Simulation summary

| Crystal | Symmetry | System | Functional | Remark | Result |
|---|---|---|---|---|---|
| wurtzite ZnO with Al on 8.33% of the cation sites and compensating vacancies on 4.17% of the cation sites | - | stress-free, one quasi-random Zn42Al4O48 cell, uniform polarization reversal through the layered hexagonal structure | GGA-PBEsol | - | spontaneous polarization (half the charge switched along c) 85.3 μC/cm² |
| single interstitial Zn atom in a-TiSi | - | seeded in the largest open-volume sites and relaxed, site-averaged | RPBE on r2SCAN geometries | not checked against measurements; a learned potential made the glass | solution energy (against bulk Zn) 0.61 eV |
| SrTiO₃ in the amorphous state | - | reaction Sr-O + H2 → Sr-H + H-O of one molecule with one Sr-O bond, at a representative 2.48 Å Sr–O bond, with the attacked Sr coordinated by 6 O, and the leaving O by 1 Ti and 3 Sr at 99°, 110° and 149° to that bond | r2SCAN+rVV10 | this method missed its lab check on reaction energies; a learned potential made the glass; other bonds change too; the search is unsure in glasses with a metal; reducing the cations instead may be far more favourable; the attacked bond doesn't fully break | reaction energy (from the free gas and the empty glass, negative if favourable) 0.93 eV |
| Au | Fm3̄m, cubic | La in solid solution | PBEsol on r2SCAN geometries | the same calculation in r2SCAN missed its lab check on differences between solutes | equilibrium activation energy of diffusion by vacancies, from its most stable site 0.76 eV |
| amorphous InGaZnO4 (cooled at 270 K/ps) | - | O atom (of a hydroxyl; neighbours Zn at 2.04 Å (which has 4 O), In at 2.15 Å (5 O), In at 2.28 Å (4 O); H at 1.005 Å; 1.01 Å from the defect) at interstitial H (charge -1; as a hydroxyl; nearest metals In at 2.4 Å, In at 2.6 Å, Zn at 2.6 Å, Zn at 2.8 Å and Ga at 2.9 Å) | r2SCAN ΔSCF | a learned potential made the glass; it may ionize in a larger cell; metals trap two of the electrons, and in HSE06 such forms are almost never as stable as charge +1; includes a lasting rearrangement of the glass; without the cell's charged background, about 0.2 eV higher per unit of positive charge | core-level O 1s binding-energy shift (relative to its element's mean in the defect-free film) 0.89 eV |
| the gas-phase abstraction Al(C2H5)3 + NH2 → Al(CH3CH)(C2H5)2 + NH3 | - | - | ωB97X-D3(BJ) | - | C-H distance (reacting bond in the first reactant) 1.11 Å; C-H Mayer bond order (reacting bond in the first reactant) 0.90; Hirshfeld charge on the Al in the first reactant 0.57 e; Hirshfeld charge on the C at the reaction site in the first reactant -0.26 e |
| substitutionally Sb-doped Zn₂SnO₄ (P₄₁₂₂) (6.25% of Zn sites, 1.5×10²¹ cm⁻³) | - | periodic array of neutral dopants, site beside 4 O, at the undoped r2SCAN lattice, a competing form, moved to the site beside 6 O, site symmetry 2 | r²SCAN | not checked against measurements | energy relative to the preferred form with site symmetry 2 0.40 eV; mean nearest-neighbor distance of Sb 2.271 Å; shortest nearest-neighbor distance of Sb 2.113 Å; longest nearest-neighbor distance of Sb 2.438 Å; displacement of Sb from the lattice site 0.06 Å |
| amorphous Al2O3 with 7.2 OH per nm² | - | surface O atom (bonded to H and Al, and to Ta of the adsorbate; level with the adsorbate-free surface's top heavy atom) beside intact adsorbed Ta(NtBu)(NEt2)3, coverage 0.45 per nm² | r2SCAN on r2SCAN+rVV10 geometries | one small patch, and a learned potential made the glass; the surface is metastable, as it has a lower form; at best metastable, as a reacted form is lower | Bader charge of O (ground state) -1.42 e; Bader charge of O (with the core hole, counting its charge) -0.95 e |